Simulation summary

r²SCAN predicts that Zr₂Ni₂GaSb (I4̄2d) has a hole polaron mass of 1.4 m_e.